Simulation summary

- a-Si₄O₅N₂, one Kr atom, lowest-energy solute site in one amorphous cell, centred 2.86 Å from the nearest atom of the solute-free host, minimum solute–host separation r(Kr–O) = 2.96 Å: r2SCAN+rVV10 (remark: not checked against measurements; a learned potential made the glass) incorporation energy E_inc (free-gas reference, negative means bound) 0.03 eV, change in zero-point energy on dissolution 0.01 eV
- cubic Y2O3 (Ia-3), Zn on Y's site, on the 24d site with 6 O neighbours at a mean 2.28 Å, with the pure elements as reservoirs: r2SCAN with HSE06 band edges (remark: not checked against measurements) formation energy (EF = Eg/2) 6.92 eV, stable charge state q at midgap EF -1 e
- rearranged form of fluorinated wurtzite ZnO(10-10), with F, after replacing 0.7 O per nm² by 2 F each, removal of one surface atom as ZnF2(g), 1.34 nm² cell: rev-vdW-DF2//r2SCAN+rVV10 (remark: not checked against measurements; a rebuilt layer, which a real surface needn't reach; an upper bound) removal energy at the easiest site found, with any ligands taken from the surface 2.69 eV
- gas-phase reaction Ga(triaz) → Ga + triaz, triaz: 1,3-diisopropyltriazenido: a collision-limit estimate on r2SCAN-D4//PBE0-D3(BJ) (remark: not checked against measurements) maximum possible log10 k∞ at 200 °C, k∞ in s⁻¹ -17.6, maximum possible log10 k∞ at 300 °C, k∞ in s⁻¹ -11.6, maximum possible log10 k∞ at 400 °C, k∞ in s⁻¹ -7.3
- α-quartz silicon(IV) oxide, oxygen vacancy complexed with hydrogen in an interstitial position, charge 0, spin 1/2, about C1 symmetry, nucleus: Si with 3 O at 1.62 to 1.64 Å, with the most spin: DFT-HSE06 (remark: this charge is never the stable one; the isotropic part lacks core polarization) ²⁹Si HFC Axx (principal value of smallest magnitude) -1109 MHz, median-magnitude eigenvalue of A(²⁹Si) -1110 MHz, ²⁹Si HF tensor principal value Aii (largest in magnitude) -1287 MHz
- diamond cubic Si (Fd-3m), vacancy of Si next to interstitial O, charge +1, spin 1/2, about C2v symmetry, nucleus: Si with 4 Si at 2.35 Å, 3.86 Å from the atom with the most spin, mean of 2 alike: PBEsol on HSE06 geometries (remark: another electronic state than HSE06's) local spin population from Voronoi analysis 0.002 electrons
- acid hydrolysis of the Si–Br bond in SiH(SiH₃)₂–Br (a cluster model of halogen-etched silicon) by H₃O⁺ in aqueous solution, 3 additional explicit water molecules, 1 M etchant, associative mechanism: ωB97M-V/SMD//B3LYP-D4 (remark: this method missed its lab check; probably too high, as the hydronium must stay beside the bond) overall free-energy barrier ΔG‡ (25 °C, largest climb from the reactants or any earlier minimum) 57.3 kJ mol⁻¹, log₁₀(k_TST/s⁻¹) per bond (25 °C, [etchant] = 1 M) 2.8, log k2 (Eyring, per bond, k2 in M⁻¹ s⁻¹, 25 °C, infinite dilution) 2.8
- w-AlN:In with In at 16.7% of cation sites, filling adjacent (0001) cation layers successively, homogeneous ferroelectric switching via the layered hexagonal (h-BN-like) state, Al₄₀In₈N₄₈ supercell, zero external stress: r2SCAN+rVV10 (remark: this method missed its lab check; real films switch at far lower fields) intrinsic coercive field for forward switching, from the steepest slope of the energy path 36.5 MV/cm, homogeneous-switching coercive field from the path's steepest slope, backward 36.5 MV/cm
- hexagonal gallium mononitride, iron replacing gallium complexed with hydrogen in an interstitial position, charge +1, spin 5/2, about C3v symmetry, nucleus: Ga with 4 N at 1.90 to 2.01 Å and 1 Fe at 2.65 Å, 2.65 Å from the atom with the most spin, mean of 3 alike: PBEsol on HSE06 geometries (remark: the sign means little, as η is near 1) CQ(⁶⁹Ga) -23.9 MHz
- silicon substituted for tungsten at the (103)[010] symmetrical tilt grain boundary in C11b-structured WSi₂, preferred site, one antisite in every 1.00 nm²: DFT-r2SCAN nearest-neighbour Si-Si distance of the antisite atom 2.51 Å, nearest-neighbour Si-W distance of the antisite atom 2.84 Å, Bader charge of the Si antisite -0.04 e, Voronoi polyhedron volume, Si antisite 14.2 Å³
- HF on clean RuAl(110), non-dissociative adsorption, θ = 1.00 nm⁻²: rev-vdW-DF2 (remark: the same calculation in r2SCAN+rVV10 missed its lab check; at best metastable, as a reacted form is lower in r2SCAN+rVV10) binding energy to the surface (negative if bound) -0.26 eV
- (1̄11)-oriented monoclinic HfO₂ after surface hydroxylation (2.3 × 10¹⁴ terminal and 2.3 × 10¹⁴ bridging OH groups/cm²), surface Hf atom (bonded to 7 O; 1.8 Å below the adsorbate-free surface's top heavy atom) beside intact adsorbed HfCl4, adsorption density 0.76 nm⁻²: r2SCAN ΔSCF on r2SCAN+rVV10 geometries (remark: its lab check passed, but had no case like this; partly dissociated, with a bond stretched by over 18%; its calibration, in a metal, may not carry over; at best metastable, as a reacted form is lower; a bond of the surface opens; less sure for a transition metal in a compound) Hf 4f7/2 core-level binding energy (CLBE, from the surface's pre-adsorption vacuum level, aligned to one measured peak) 21.32 eV